DFT results

- reaction step from RuOF₄* and BH₂* to RuOF₃* and BH₂F* on the Ru(0001) facet: r2SCAN+rVV10//rev-vdW-DF2 (remark: this method puts whole depositions too far uphill; a bond is so stretched that an adsorbate may be little more than its pieces) ΔE of reaction with adsorbates at infinite separation -1.31 eV
- cubic yttrium sesquioxide in Ia3̄, F incorporated on the O sublattice adjacent to an Y vacancy, charge -2, on the Y site with 6 O at 2.28 Å, atom: Y with 5 O at 2.12 to 2.36 Å and 1 F at 2.40 Å, 2.4 Å from the defect: HSE06 ΔSCF on r2SCAN geometries (remark: such values missed their lab check, which had only other elements) Y 3d BE shift referenced to the same crystallographic site in the pristine host -0.44 eV, Y 3d core-level binding energy shift relative to the average over Y sites in the perfect crystal -0.46 eV
- monoclinic HfO₂ (P21/c) alloyed with Sc and Ta at 12.5% and 12.5% of the metal sites, respectively, unstressed, disorder represented by a single Hf₂₄Sc₄Ta₄O₆₄ quasirandom cell: r²SCAN (remark: not checked against measurements) shortest cell edge in the pseudocubic setting 5.090 Å, second-longest pseudocubic lattice parameter 5.160 Å, length of the longest pseudocubic cell edge 5.273 Å
- the reaction Al(CH3)3* → Al(CH3)2* + CH3* on Rh(111) precovered with 7.0 CH3 per nm², 1.01 nm² cell: harmonic transition-state theory on RPBE//rev-vdW-DF2 (remark: the saddle has no imaginary mode on a rigid slab; the saddle is mainly another motion than the bond's breaking; may be too fast, as any rise to the separated fragments isn't counted) log10 of the reactive uptake coefficient at 300 °C, excluding site blocking by the layer -27.9
- diamond cubic Si in Fd-3m, C on Si's site next to a vacancy of Si, net spin 1 μB at charge +1 and 0 μB at charge 0: HSE (remark: the spin is unsure; may be a broken-symmetry spin state; the carrier changes its orbital on the way; from an extrapolated curve; such barriers missed their lab check, and real ones can be far lower) classical electron capture barrier at charge +1 from the configuration coordinate diagram 0.88 eV
- a free-standing (11-20) film of 10 cation layers cut from wurtzite (P63mc) ZnO, with 1 × (O replaced by NH) on each face per 29 Å² cell: r2SCAN+rVV10 (remark: not checked against measurements) surface stress f along the 5.20 Å cell axis (f > 0 for tension) -1.18 N/m, diagonal component of the surface stress tensor perpendicular to the 5.20 Å lattice vector (tension taken as positive) -0.23 N/m, abs. shear surface stress (along the 5.20 Å cell axis) 0.00 N/m
- Si2N2O in Cmc21, vacancy of O, net spin 0 μB at charge 0 and 1 μB at charge -1: HISS + one-dimensional multiphonon theory with HSE06 coupling (remark: such values missed their lab check badly, and real capture can be far faster) electron capture cross-section σn at 300 K via direct multiphonon emission, defect charge q = 0 before capture 5.9e-16 cm²
- gaseous InMe2(CH2Ph)⁻, doublet, anion of: (benzyl)dimethylindium: ωB97X-D3(BJ) minimum center–ligand bond length r(In–C) 2.218 Å, maximum In–C distance (central atom to ligand) 2.279 Å, C-In-C bond angle (min.) 106 °, widest angle at indium between two In–C bonds 111 °
- cobalt disilicide in Fm3̄m, solute Al atoms, chemical potentials bounded by the elemental phases or spontaneous vacancy formation, competing compounds not considered: optB86b-vdW on r2SCAN geometries (remark: the same calculation in r2SCAN missed its lab check; this route is in doubt) equilibrium activation energy Q for diffusion via Si vacancies in the Co-rich limit, measured from its lowest-energy site 3.16 eV, activation energy for Si-vacancy-mediated diffusion at equilibrium under Si-rich conditions, referenced to the most stable site 3.83 eV
- asymmetric 44.4° grain boundary (1 -11 5)/(-1 -1 1) (Σ21) in fluorite NiSi2: GGA-PBEsol (remark: not checked against measurements) grain boundary formation energy 1.05 J/m2
- interstitial O in amorphous Ga-Zn oxide (Ga:Zn = 5:1), at a site where it rests at charge 0 as a peroxide ion, with O bonded to Ga at 2.00 Å, Zn at 2.32 Å, and O bonded to Ga at 1.89 Å, Ga at 1.93 Å: DD-PBE0 (remark: a learned potential made the glass; not checked against measurements, and a related check on crystals missed; one site in one model) (0/−2) level's depth below the conduction band minimum 2.30 eV, (0/−2) level relative to the valence band maximum 2.33 eV
- amorphous Ga-Zn oxide (Ga:Zn = 2:1), Zn atom (bonded to 4 O at 1.92 to 2.10 Å), defect-free, quenched sample 1: LAK on r2SCAN geometries (remark: such values missed their lab check; a learned potential made the glass) ⁶⁷Zn quadrupolar coupling constant C_Q -25.6 MHz
- clean (101̄0) surface of AlN, reaction Mg (adatom) + Al (top layer) → Mg (top layer) + Al (adatom) (incorporation of an adatom), lateral cell area of 1.23 nm²: rev-vdW-DF2//r2SCAN+rVV10 (remark: not checked against measurements) reaction energy for incorporation (negative = exothermic) 0.18 eV
- clean W(110), surface W atom (bonded to 10 W, and to C and Ru of the adsorbate; 0.1 Å above the adsorbate-free surface's top heavy atom) beside the adsorbed product of the step Ru(dmbd)(CO)3 → Ru(dmbd)(CO)2* + CO* (dmbd = 2,3-dimethylbutadiene), adsorbed at an areal density of 0.88/nm²: r2SCAN+rVV10 (remark: the product may have lower forms) length of the shortest tungsten–tungsten bond 2.72 Å, largest bonded W–W distance 3.24 Å, substrate–adsorbate bond distance d(W–C) 1.97 Å, substrate–adsorbate bond distance d(W–Ru) 3.05 Å
- slab model of the orthorhombic Pca21 ZrO₂ (100) surface (free-standing, 7 cation layers), c as the polar axis, unpassivated: r2SCAN+rVV10 (remark: not checked against measurements) average bond length in cation layer 1 from the surface (averaged over both surfaces) 2.057 Å, average bond length in cation layer 2 from the surface (averaged over both surfaces) 2.121 Å, average bond length in cation layer 3 from the surface (averaged over both surfaces) 2.137 Å, average bond length in cation layer 4 from the surface (averaged over both surfaces) 2.140 Å
- CuAl in C2/m, 0.2 at% Cu above stoichiometry, axes chosen so that β = 125°: r2SCAN + transition-state theory with r2SCAN vibrations (remark: this method missed its lab check on diffusion in compounds; leaves out a mechanism that could be faster; a lower path may exist) -d ln D/d(1/kBT) at 300 °C, D being the net-transport (not tracer) diffusivity of Al along a 1.75 eV, log10 of the mass-transport (non-tracer) diffusion coefficient of Al along the a axis in cm²/s at 100 °C -25.6, log10 of the mass-transport (non-tracer) diffusion coefficient of Al along the a axis in cm²/s at 300 °C -17.3, log10 of the mass-transport (non-tracer) diffusion coefficient of Al along the a axis in cm²/s at 400 °C -15.0, pre-exponential factor of the net-transport (not tracer) diffusion coefficient of Al along a 0.01 cm²/s, activation volume for net-transport (non-tracer) diffusion of Al along the a axis 0.91 atomic volumes